Ag2MgGaF7 in Imma was studied in r2SCAN meta-GGA, where its electron effective mass along a equals 0.52 m0, its electron mass parallel to the b-axis equals 0.55 m0 and its c-axis electron effective mass equals 0.57 m0.
Na3Ba2NpO6 in C2/m was studied in r2SCAN meta-GGA, where its electron mass in a direction 4° away from the perpendicular to the b–c plane equals 6.3 m0, its me* at 4° from c equals 17 m0 and its electron mass parallel to the b-axis equals 21 m0.
Within r2SCAN meta-GGA, Pb6(Te2O6)(TeO3)2Br4 in #12 is found to have an electron mass parallel to the b-axis of 0.38 m0, an electron mass in a direction 10° away from the perpendicular to the b–c plane of 0.60 m0 and a me* at 10° from c of 2.3 m0.
HoAgSe2 in #19 was studied in r2SCAN meta-GGA, where its electron effective mass along a equals 0.42 m0, its electron mass parallel to the b-axis equals 1.5 m0 and its c-axis electron effective mass equals 2.6 m0.
NaGdRe4O16·4H2O in P-4n2 was studied in r2SCAN meta-GGA, where its c-axis electron effective mass equals 35 m0.
GeSi in #187 was studied in r2SCAN meta-GGA, where its in-plane electron effective mass m*ab equals 0.34 m0 and its c-axis electron effective mass equals 0.49 m0.
Within r2SCAN+U, Cs2CaU2O7 in I4/mmm is found to have an in-plane electron effective mass m*ab of 3.5 m0.
ScPSe2S2 in P-1 was studied in r2SCAN+rVV10, where its electron effective mass at 7° from the b axis equals 0.58 m0, its electron mass in a direction 12° away from the perpendicular to the b–c plane equals 0.77 m0 and its electron effective mass in a direction tilted 9 degrees from the perpendicular to the ab plane equals 9.5 m0.
C8H16Br2S2Se in #15 was studied in r2SCAN+rVV10, where its electron mass in a direction 12° away from the perpendicular to the b–c plane equals 0.53 m0, its electron mass parallel to the b-axis equals 1.2 m0 and its me* at 12° from c equals 25 m0.
Na3Ba2US6 in C2/m was studied in r2SCAN+rVV10, where its electron mass parallel to the b-axis equals 6.2 m0 and its electron effective mass along a equals 10 m0.
Cs2TiI5Br in #107 was studied in r2SCAN+rVV10, where its in-plane electron effective mass m*ab equals 1.5 m0 and its c-axis electron effective mass equals 8.3 m0.
C9H10BF3N3P in P21 was studied in r2SCAN+rVV10, where its electron effective mass along a equals 1.4 m0 and its electron mass parallel to the b-axis equals 16 m0.
In2AlCrSe6 in C2/c was studied in r2SCAN meta-GGA, where its electron effective mass in a direction tilted 9 degrees from the perpendicular to the ab plane equals 1.0 m0, its electron effective mass along a direction 9° from [100] equals 1.6 m0 and its electron mass parallel to the b-axis equals 2.2 m0.
Na3Mn2USe6 in #12 was studied in r2SCAN meta-GGA, where its me* (6° from [101]) equals 1.5 m0, its electron mass parallel to the b-axis equals 3.9 m0 and its me* (10° from [10−1]) equals 6.3 m0.
Within r2SCAN+U+rVV10, K3Fe2Cl9 in #164 is found to have an in-plane electron effective mass m*ab of 2.3 m0 and a c-axis electron effective mass of 16 m0.
RbSm(CO3)2 in C2/c was studied in r2SCAN meta-GGA, where its electron mass in a direction 5° away from the perpendicular to the b–c plane equals 0.91 m0, its electron mass parallel to the b-axis equals 1.0 m0 and its me* at 5° from c equals 2.6 m0.
PbY2O5 in #55 was studied in r2SCAN meta-GGA, where its electron mass parallel to the b-axis equals 0.29 m0, its c-axis electron effective mass equals 0.31 m0 and its electron effective mass along a equals 0.45 m0.
potassium pentaselenide (K2Se5) in #12 was studied in r2SCAN+rVV10, where its me* (17° from [101]) equals 0.19 m0, its electron mass parallel to the b-axis equals 1.2 m0 and its me* at 20° from c equals 1.7 m0.
C20H8S2 in #14 was studied in r2SCAN+rVV10, where its electron mass parallel to the b-axis equals 7.8 m0 and its electron effective mass along a direction 3° from [100] equals 8.8 m0.
Rb3La2CeS6 in #12 was studied in r2SCAN+rVV10, where its effective electron mass along c* equals 0.91 m0, its electron effective mass along a equals 1.1 m0 and its electron mass parallel to the b-axis equals 1.1 m0.
tetragonal LaOCl in P4/nmm was studied in r2SCAN meta-GGA, where its in-plane electron effective mass m*ab equals 0.71 m0 and its c-axis electron effective mass equals 1.2 m0.
TiRuF6 in #148 was studied in r2SCAN+U, where its in-plane electron effective mass m*ab equals 2.6 m0 and its c-axis electron effective mass equals 2.1 m0.
TlTiSbO4 in #11 was studied in r2SCAN+rVV10, where its electron mass parallel to the b-axis equals 0.71 m0, its effective electron mass along c* equals 2.4 m0 and its electron effective mass along a equals 7.2 m0.
Within r2SCAN+rVV10, Ba2N2Te in #15 is found to have an electron mass parallel to the b-axis of 0.59 m0, an electron effective mass along a of 1.4 m0 and an effective electron mass along c* of 3.1 m0.